Computed values

LDA on PBEsol geometries predicts that randomly placed interstitial N atoms in TiSi2 (Fddd) (11.9 per 100 lattice sites) (remark: a cell changed shape, which a film might not allow) has a N(EF) of 0.43 states/(eV atom). HISS predicts that substitutional N at the O site in a-InGaZnO with In:Ga:Zn = 5:1:3 (at an O site originally bonded to Zn at 2.10 Å, In at 2.10 Å, In at 2.12 Å, In at 2.33 Å) (remark: a learned potential made the glass; not checked against measurements, and a related check on crystals missed; a single hole may be bound too weakly; one site in one model) has a (+/0) level's depth below the conduction band minimum of 1.54 eV, a (0/-) level's depth below the conduction band minimum of 1.30 eV, a (+/0) level relative to the valence band maximum of 1.63 eV and a (0/-) level relative to the valence band maximum of 1.86 eV. PBEsol gives the band of the O-H stretch of hydrogen-bonded OH bonded to two Al (the highest in wavenumber of 4 such; one mode per cell) at the reacting site before the step O-H* + O-MoF5* → (O)2MoF4* + HF (earlier: MoF6 binds at O-H and loses F as HF) on hydroxylated α-Al2O3(0001) (15.3 bridging OH/nm²) (1.4 nm² cell) a mean bond length ⟨r⟩ of the stretching bonds of 0.971 angstrom. r2SCAN predicts that interstitial O in amorphous In-Ga-Zn-O with an In:Ga:Zn atomic ratio of 1:3:2 (charge 0, as a peroxide ion, with O bonded to Ga at 1.87 Å, Zn at 2.05 Å, and O bonded to Zn at 2.07 Å, In at 2.14 Å) (remark: a learned potential made the glass) has a bond length d(O-O) of 1.469 angstrom, a highest harmonic vibrational frequency of the defect atoms (host fixed) of 905 cm⁻¹ and an average Bader charge of those O atoms of -0.71 e. LAK on r2SCAN geometries predicts that an H on metal at an O vacancy holding two H (charge 0) in a-InGaZnO (In:Ga:Zn = 3:1:2) (remark: such values missed their lab check, which had only other elements; a learned potential made the glass; some sites include a lasting rearrangement of the glass) has an average absolute value of C_Q(²H) across 10 sites of 0.061 MHz, a ²H C_Q magnitude (min. of 10 sites) of 0.038 MHz, a ²H nuclear quadrupole coupling constant C_Q (absolute value, maximum over 10 sites) of 0.091 MHz and a 1σ scatter of absolute ²H C_Q values over 10 sites of 0.015 MHz. r2SCAN gives an O atom (bonded to 2 Ga and 1 Zn; 2.64 Å from the defect) at interstitial H (charge -1; as H on metal; nearest metals Zn at 1.7 Å, In at 2.2 Å, In at 2.2 Å, Ga at 2.9 Å and In at 3.3 Å) in amorphous InGaZnO4 of low density (4.75 g/cm³) (remark: such values missed their lab check; a learned potential made the glass; usually not the lowest form at this charge; includes a lasting rearrangement of the glass) a C_Q(¹⁷O) of 5.09 MHz and an asymmetry ηQ of the quadrupole coupling tensor of 0.77. RPBE at r2SCAN's lattice predicts that Si_i-Au_Si in diamond cubic elemental silicon (#227) (charge -1, C3v symmetry) has a d(Si–Au) at the defect (64-atom host supercell, 1 k-point) of 2.373 angstrom. ωB97M-V//ωB97X-D3(BJ) predicts that the breakup of the free negative ion GaHFCl⁻ into GaHF⁻ and Cl fragments (remark: not checked against measurements) has a 0 K dissociation energy of 3.72 eV. r2SCAN+rVV10 predicts that a surface O atom (bonded to Si, and to Hf of the adsorbate; accepting an H bond from O; 0.6 Å below the adsorbate-free surface's top heavy atom; one of 2 alike) beside the adsorbed product of the step O-H* + O-Hf(C5H5)(NMe2)2* → (O)2Hf(C5H5)(NMe2)* + HNMe2 (earlier: HfCp(NMe2)3 binds at O-H and loses NMe2 as HNMe2) on OH-terminated amorphous SiO2 (4.1 OH nm⁻²) (coverage 0.69 per nm²) (remark: one small patch, and a learned potential made the glass; the surface is metastable, as it has a lower form; the product may have lower forms) has an O-Si bond distance of 1.62 angstrom, a length of the O-Hf bond to the adsorbed species of 2.02 angstrom and a H-to-acceptor distance in the hydrogen bond received from oxygen of 1.66 angstrom. HSE06 on r2SCAN+rVV10 geometries gives the noncentrosymmetric orthorhombic Pca2₁ polymorph of Hf0.5Zr0.5O2 ((001) film at -3% biaxial strain, one quasi-random Hf16Zr16O64 cell, uniform polarization reversal through the tetragonal structure) (remark: not checked against measurements) an energy barrier to polarisation reversal, ΔEb of 61.7 meV per formula unit. HSE06 (relaxed in HSE06) gives self-trapped holes (a peroxide at charge +2) in amorphous Ga-Zn oxide (Ga:Zn = 1:2) (on atoms within a few Å of an O site at the top of the valence band, originally bonded to Zn at 1.81 Å, Zn at 1.89 Å, Zn at 1.89 Å) (remark: a learned potential made the glass; not checked against measurements, and a related check on crystals missed; one site in one model) a (2+/0) level's depth below the conduction band minimum of 2.02 eV and a (2+/0) level relative to the valence band maximum of 0.81 eV. scalar-relativistic ωB97M-V gives an isolated pair of neutral S and Lu atoms (lowest electronic state found, classical scattering by the repulsive part of the potential, by centre-of-mass energy) (remark: not checked against measurements) a transport cross section at 100 eV of 4.01 Å², a transport cross section at 300 eV of 2.47 Å², a transport cross section at 1000 eV of 1.30 Å² and a transport cross section at 3000 eV of 0.668 Å².